Calculated properties

According to DFT-r2SCAN, polar orthorhombic HfO2 with C substituting for 3.12% of the cations (fully relaxed (zero stress), one Hf31CO64 SQS realization, single ferroelectric domain, Voigt axes 1 ∥ long lattice vector and 3 ∥ P counted from fluorite) (remark: not checked against measurements) has an elastic stiffness C44 of 88 GPa, an elastic stiffness C55 of 85 GPa and an elastic stiffness C66 of 123 GPa.
At the optB88-vdW//rev-vdW-DF2 level, an acac adlayer on Ni/Si-terminated NiSi(111) (1.16 nm² cell, acac: acetylacetonate) (remark: not checked against measurements) shows an integral formation energy per adsorbate at 1.7 nm⁻² coverage, vs. CH4(g), H2O(g) and H2(g) of 3.05 eV, an integral formation energy per adsorbate at 2.6 nm⁻² coverage, vs. CH4(g), H2O(g) and H2(g) of 3.03 eV and an integral formation energy per adsorbate at 4.3 nm⁻² coverage, vs. CH4(g), H2O(g) and H2(g) of 4.09 eV.
According to r2SCAN+rVV10, isolated W atom on defective free-standing ML 1H-WS2 (one V_S, upper S sublayer) (adsorbed from above, 80-atom sheet supercell) has an absolute HOMO level on the vacuum scale, atom side of -4.95 eV and an E_LUMO vs. vacuum level on the side with the atom of -4.21 eV.
According to DFT-r2SCAN, an O atom (bonded to 2 In, 1 Ga and 1 Zn; 3.48 Å from the defect) at interstitial H (charge +1; as a hydroxyl; nearest metals In at 2.7 Å, Zn at 2.8 Å, In at 2.8 Å, In at 3.1 Å and In at 3.1 Å) in a-InGaZnO4 model prepared by cooling at 270 K/ps (remark: such values missed their lab check; a learned potential made the glass; includes a lasting rearrangement of the glass) has a ¹⁷O C_Q of -2.97 MHz and an asymmetry parameter of the nuclear quadrupole interaction of 0.48.